First-principles data

optPBE-vdW run on Cu3ScIn2O6 (C2/m) finished: atomic volume = 14 A^3/atom
r2SCAN meta-GGA run on Ga2 Ti5 Zn1 (I4/mmm) finished: atomic volume = 16 A^3/atom
PET-OMAD-S+D3(BJ) (machine-learned potential) run on Zr4TeSSe6 (Pm) finished: atomic volume = 23 A^3/atom
DFT (PBEsol) run on Br2 Zr1 (R-3) finished: atomic volume = 27 A^3/atom
r2SCAN meta-GGA run on Fe2 Mo1 Nb1 Ti2 (C2/m) finished: atomic volume = 15 A^3/atom
MACE-MPA-0 (machine-learned potential) run on Ga2 O5 Ti1 (Cmcm) finished: atomic volume = 11 A^3/atom
r2SCAN meta-GGA run on AgIn2SbSe2 (I-4m2) finished: atomic volume = 30 A^3/atom
r2SCAN meta-GGA run on Co2 Ni3 Pt2 (P-1) finished: atomic volume = 12 A^3/atom